First-principles data

Within LAK on r²SCAN geometries, a Ga atom (bonded to 5 O; to 4 O without the defect; 3.36 Å from the defect) at an O vacancy with one H 3.6 Å away (charge -1; as H on metal; the missing O was bonded to 1 In and 2 Ga; the metals nearest to the vacant site are In at 1.5 Å, Ga at 1.7 Å, In at 2.5 Å, Ga at 3.0 Å and Ga at 3.3 Å) in amorphous indium gallium oxide with an atomic In:Ga ratio of 1:2 (remark: such values missed their lab check; a learned potential made the glass; metals trap two of the electrons, and in HSE06 such forms are almost never as stable as charge +1) is found to have a quadrupole coupling C_Q of ⁷¹Ga of -17.9 MHz.
Within r²SCAN with semicore states, a Ga atom (bonded to 5 O at 1.85 to 2.00 Å) in amorphous Ga2O3 (defect-free, quenched sample 5) (remark: such values missed their lab check; a learned potential made the glass) is found to have a quadrupole coupling C_Q of ⁷¹Ga of -28.5 MHz.
Within r²SCAN with semicore states, a Ga atom (bonded to 5 O at 1.87 to 2.14 Å) in amorphous indium gallium oxide with an atomic In:Ga ratio of 1:5 (sample 3, generated by quenching, no defect introduced) (remark: such values missed their lab check; a learned potential made the glass) is found to have a quadrupole coupling C_Q of ⁷¹Ga of -20.7 MHz.
Within r²SCAN with semicore states, a Ga atom (bonded to 4 O at 1.83 to 1.90 Å) (the 2nd highest in coupling of 3 such) in amorphous gallium zinc oxide with an atomic Ga:Zn ratio of 5:1 (sample 7, generated by quenching, no defect introduced) (remark: such values missed their lab check; a learned potential made the glass) is found to have a quadrupole coupling C_Q of ⁷¹Ga of -14.1 MHz.
Within LAK on r²SCAN geometries, a Ga atom (bonded to 4 O at 1.85 to 1.89 Å) in amorphous gallium zinc oxide with an atomic Ga:Zn ratio of 1:1 (sample 8, generated by quenching, no defect introduced) (remark: such values missed their lab check; a learned potential made the glass) is found to have a quadrupole coupling C_Q of ⁷¹Ga of 8.5 MHz.
Within HSE06 on r²SCAN geometries, a Ga atom (bonded to 5 O; 3.68 Å from the defect) at an O vacancy holding one H (charge +1; as H on metal; the missing O was bonded to 3 In and 1 Zn; nearest metals In at 2.2 Å, In at 2.5 Å, Zn at 2.5 Å, In at 2.5 Å and In at 3.0 Å) in amorphous In-Ga-Zn oxide (In:Ga:Zn = 1:3:6) (remark: such values missed their lab check; a learned potential made the glass) is found to have a quadrupole coupling C_Q of ⁷¹Ga of -26.5 MHz.
A Ga atom (bonded to 5 O; to 4 O without the defect; 3.70 Å from the defect) at an O vacancy (charge 0; the missing O was bonded to 3 Ga; nearest metals Ga at 1.5 Å, Ga at 1.6 Å, Ga at 2.6 Å, Ga at 3.5 Å and Zn at 3.5 Å) in amorphous multicomponent oxide with In, Ga and Zn cations in a mole ratio of 1:4:1 was studied in HSE06 on r²SCAN geometries (remark: such values missed their lab check; a learned potential made the glass), where its quadrupole coupling C_Q of ⁷¹Ga equals -33.2 MHz.
A Ga atom (bonded to 4 O; 3.79 Å from the defect) at an O vacancy holding one H (charge -1; as H on metal; the missing O was bonded to 3 Ga; nearest metals Ga at 1.2 Å, Ga at 1.8 Å, Ga at 2.8 Å, Ga at 2.9 Å and Zn at 3.5 Å) in amorphous gallium zinc oxide with an atomic Ga:Zn ratio of 2:1 was studied in r2SCAN (remark: such values missed their lab check; a learned potential made the glass; metals trap two of the electrons), where its quadrupole coupling C_Q of ⁷¹Ga equals -25.9 MHz and its field-gradient asymmetry η equals 0.85.
Within LAK on r²SCAN geometries, a Ga atom (bonded to 5 O at 1.81 to 2.02 Å) in amorphous multicomponent oxide with In, Ga and Zn cations in a mole ratio of 2:3:1 (sample 3, generated by quenching, no defect introduced) (remark: such values missed their lab check; a learned potential made the glass) is found to have a quadrupole coupling C_Q of ⁷¹Ga of -12.3 MHz.
Within LAK on r²SCAN geometries, a Ga atom (bonded to 5 O; to 4 O without the defect; 2.80 Å from the defect) at an O vacancy holding two H (charge 0; as two H on metals; the missing O was bonded to 2 In and 2 Ga; nearest metals In at 1.9 Å, Ga at 2.1 Å, In at 2.1 Å, Ga at 2.9 Å and Ga at 3.4 Å) in amorphous In-Ga oxide (In:Ga = 2:1) (remark: such values missed their lab check; a learned potential made the glass; includes a lasting rearrangement of the glass) is found to have a quadrupole coupling C_Q of ⁷¹Ga of 29.8 MHz.
A Ga atom (neighbours O at 1.85, 1.91, 1.99, 2.00 and 2.02 Å; nearest metal In at 3.04 Å; 2.62 Å from the defect) at interstitial H (charge +1; as a hydroxyl; nearest metals In at 2.6 Å, In at 2.6 Å, Ga at 2.6 Å, Ga at 2.7 Å and In at 3.0 Å) in amorphous multicomponent oxide with In, Ga and Zn cations in a mole ratio of 3:2:1 was studied in r2SCAN (remark: such values missed their lab check; a learned potential made the glass), where its quadrupole coupling C_Q of ⁷¹Ga equals -14.5 MHz and its field-gradient asymmetry η equals 0.86.